LAK with a full core hole on r2SCAN geometries run on low-density amorphous InGaZnO4 (5.24 g/cm³), O atom (neighbours Ga at 1.79 Å (which has 4 O), Ga at 1.79 Å (4 O); 2.98 Å from the defect) at an O vacancy (charge +2; the missing O was bonded to 2 In and 2 Zn; nearest metals Zn at 2.3 Å, Zn at 3.1 Å, In at 3.1 Å and In at 3.2 Å), 1 eV broadening, energy scale calibrated to ZnO's measured peak (remark: not checked against measurements; a learned potential made the glass) finished: peak cross-section of the O K-edge absorption (1st of 4 peaks) = 1.02 Mb, peak cross-section of the O K-edge absorption (2nd of 4 peaks) = 0.79 Mb, peak cross-section of the O K-edge absorption (3rd of 4 peaks) = 0.43 Mb, peak cross-section of the O K-edge absorption (4th of 4 peaks) = 0.44 Mb